First-principles data

Formula  Symmetry  System  Method  Remark  Result
α-quartz silica  P3_221  H–H defect pair (H(i)–H(i)), charge -1, spin 1/2, about C2 symmetry, nucleus: O with 2 Si at 1.60 to 1.61 Å, 2.4 Å from the atom with the most spin, mean of 2 alike  r2SCAN on HSE06 geometries  this charge is never the stable one  ¹⁷O quadrupole coupling constant -5.34 MHz; spin-up minus spin-down electron count in the atom's Voronoi cell 0.009 electrons
monoclinic hafnium oxide  -  Al–F defect pair (Al(Hf)–F(i)), charge -1, spin 1/2, about C1 symmetry, nucleus: O with 3 Hf at 2.06 to 2.13 Å, 2.49 Å from the atom with the most spin  PBEsol on HSE06 geometries  this charge is never the stable one; the sign means little, as η is near 1  ¹⁷O quadrupole coupling constant -0.78 MHz
alpha-alumina  -  Hf on the Al site, charge 0, spin 1/2, about C3 symmetry, nucleus: O with 3 Al at 1.84 to 2.00 Å and 1 Hf at 2.17 Å, 2.17 Å from the atom with the most spin, mean of 3 alike  r2SCAN on HSE06 geometries  -  ¹⁷O quadrupole coupling constant 2.40 MHz; spin-up minus spin-down electron count in the atom's Voronoi cell 0.029 electrons